DFT results

Formula & Symmetry & Case & Theory & d(C–Ga) for the 4 closest Ga atoms [angstrom] & C–Ga bond-stretching stiffness for each of the 4 Ga atoms closest to C [eV/Å²] \\
\hline
zinc-blende GaP & F-43m & C on P's site, charge -1 & r2SCAN & 2.04 & 7.7 \\